Calculated properties

Compound  Symmetry  System  Theory  Remark  Result
Ba4PdAu  C2/c  (001) surface, 6.4 Å film  HISS  -  near-Fermi-level density of states (DOS, window half-width ≈ 0.2 eV) 0.822 states/eV per atom
Ru4NbY3  P4/mmm  -  DFT-PBEsol  -  B_0 150 GPa
Pt8WMo3  Immm  -  DFT-r2SCAN  -  density 18.29 g/cm^3; ⟨d_NN⟩ 2.607 Å; cell length a 4.463 Å; lattice constant b 7.727 Å; c 10.70 Å; average nearest-neighbor distance around Mo (CN = 14) 2.870 Å
Cd4ZnSeSTe3  Cm  -  DFT-HSE06  -  mixing energy relative to ZnCd4Se2Te3 and ZnCd4S2Te3 in the Cm structure 4.523 meV atom⁻¹
HfNi2Si2  I4/mmm  As substituting for Si, 1 in 18  rev-vdW-DF2  -  near-Fermi-level density of states (DOS, window half-width ≈ 0.4 eV) 0.520 states/eV per atom
In5Ir2  -  thin film exposing the (001) face, ≈11 Å thick, In → La substitution at the outermost In sites  DFT-HSE06  -  near-Fermi-level density of states (DOS, window half-width ≈ 0.2 eV) 0.274 states/eV per atom
Mn3Sb  -  thin film exposing the (111) face, ≈9 Å thick, Mn → Fe substitution at the outermost Mn sites  PBEsol+DMFT  -  largest persistent d-electron local moment in the paramagnet 2.389 Bohr magnetons; instantaneous d-shell moment (maximum over sites) 2.903 Bohr magnetons
GaInSSe  C2/m  substitutional lead on the gallium site, 1-in-6 replacement  r2SCANh  doubtful  calculated largest gap near E_F 0.685 eV